Computed values

Task: estimate the optB88-vdW result for KGaSe2 (C2/c).
Answer: mean electron mass 0.24 m_e

Task: estimate the DFT (LDA) result for As2Au2Pd3Sn (Cm, no. 8) (remark: doubtful: it includes the strain energy of another functional's geometry).
Answer: energy of mixing from Au5SnAs2 and Pd5SnAs2 in the Immm structure -8.346 meV/atom

Q: What does PET-OMat-S (machine-learned potential) give for TaMo7 (R-3m)?
A: The elastic constant C44 is 119.4 GPa, the Poisson's ratio (Hill average) is 0.311, the longitudinal speed of sound in a polycrystal is 5.888 km/s, the transverse speed of sound in a polycrystal is 3.084 km/s and the elastic Debye temperature is 407.2 K.

Task: estimate the r²SCAN+SOC result for the (11-20) surface of TaMoSi2C4 (P3m1) (4.7 Å film).
Answer: density of states within about 0.2 eV of the Fermi level 0.245 states/eV per atom

Q: What does AM05 give for CN3Zr6 (C2, no. 5) (remark: doubtful: it includes the strain energy of another functional's geometry)?
A: The energy of mixing from Zr3N2 and Zr3C2 in the Immm structure is -18.96 meV/atom.

Q: What does DFT-PBEsol give for InPS2Se2 (C2, no. 5)?
A: The energy of formation is -0.3 eV/atom.

Task: estimate the DFT-HSE06 result for a (100) slab of Pd7V5 (C2/m, no. 12) (slab thickness = 4.1 Å).
Answer: calculated band gap 0.0 eV

Q: What does HISS give for the (010) surface of RaCoN3 (C2/m) (8.9 Å film)?
A: The calculated band gap is 0.6 eV.

Q: What does SevenNet-0 (machine-learned potential) give for neutral interstitial C in Al4AuCaGe2 (R-3m, no. 166) (32-atom cell, μi = μi(pure element))?
A: The defect formation energy is 1.9 eV.

Task: estimate the HISS result for a (110) slab of Ag2Ta3 (I4/mmm, no. 139) (slab thickness = 4.7 Å).
Answer: work function 4.4 eV

Q: What does DFT-HSE06 give for Ag2BiK2Na2Sb (Pm, no. 6)?
A: The calculated band gap is 1.2 eV.

Q: What does MACE-MPA-0 (machine-learned potential) give for a (11-20) slab of NiPdSrZn (R3m, no. 160) (slab thickness = 6.4 Å)?
A: The surface energy is 0.9 J/m2.

Task: estimate the DFT-HSE06 result for CuHfPt2 (I4/mmm, no. 139).
Answer: density of states within about 0.2 eV of the Fermi level 0.302 states/eV per atom and mean Fermi velocity 7.042 10⁵ m/s

Task: estimate the rVV10 result for P substituting for Se (site 5 of 5) in Hf2TiSSe5 (Cm) (1 in 15).
Answer: density of states within about 0.4 eV of the Fermi level 0.205 states/eV per atom

Q: What does DFT-r2SCAN give for a (100) slab of GeNi5 (Cmmm, no. 65) (slab thickness = 7.1 Å)?
A: The mean distance to the nearest neighbour is 2.404 Å, the distance between the film's outermost nuclei is 5.379 Å and the shortest distance between two atoms is 2.371 Å.

Q: What does r²SCAN+rVV10 give for a (001) slab of O3OsSr (C2/m, no. 12) (slab thickness = 4.1 Å)?
A: The surface energy is 1.1 J/m2.

Task: estimate the DFT-r2SCAN result for a (110) slab of NbTaW2 (Fm-3m, no. 225) (slab thickness = 9.1 Å).
Answer: mean distance to the nearest neighbour 2.741 Å, distance between the film's outermost nuclei 6.813 Å and shortest distance between two atoms 2.728 Å

Q: What does MACE-MPA-0 (machine-learned potential) give for Al5Co6Ti (Cmmm, no. 65)?
A: The energy of formation is -0.6 eV/atom.

Task: estimate the DFT-PBEsol result for a Si atom occupying a P lattice site in AsAu2Ba4P (P2/m, no. 10) (1 out of 4).
Answer: net spin moment of the cell 1 μB and largest spin moment on one atom 0.568 μB

Q: What does DFT-r2SCAN give for a neutral vacancy on the P sublattice in Al2AsP (P-4m2, no. 115) (periodic cell with 32 atoms)?
A: The net spin moment of the cell is 0.999 μB and the largest spin moment on one atom is 0.047 μB.

Task: estimate the DFT-PBEsol result for a neutral native Pd interstitial in Ca6IrPdSr2 (Fm-3m, no. 225) (30-atom cell, μi = μi(pure element)).
Answer: defect formation energy -0.7 eV

Q: What does r²SCAN+SOC give for a (110) slab of V3W5 (P4/mmm, no. 123) (slab thickness = 6.5 Å) (remark: doubtful: it includes the strain energy of another functional's geometry)?
A: The surface energy is 3.4 J/m2.

Task: estimate the HSEsol result for the (100) surface of Ca3HfZr2N6 (C2/m) (7.0 Å film).
Answer: electron affinity 2.1 eV

Task: estimate the DFT-HSE06 result for Au substituting for Cu in SrCuGa2Al (I-4m2) (1 in 5) (remark: doubtful: it includes the strain energy of another functional's geometry).
Answer: substitution energy -0.7 eV